Q: What does PBE0-D3(BJ)/SMD//B3LYP-D4 give for the aqueous cleavage of the Si-O bond of Si(OH)2F-OH by F⁻ with NH4⁺ (3 further explicit waters, etchant at 1 mol/L, its parts already together, associative path) (remark: this method missed its lab check; a structure keeps a stray imaginary mode)?
A: The free energy of intermediate 2 (an adduct) with respect to the isolated reactants at 25 °C is 43.6 kJ mol⁻¹.